Calculated properties

SnPb$_2$Se$_2$Te in P$\bar{3}$m1 (+4.5% biaxial strain in the (10-10) plane) was studied in HISS, where its calculated energy band gap equals 0.22 eV.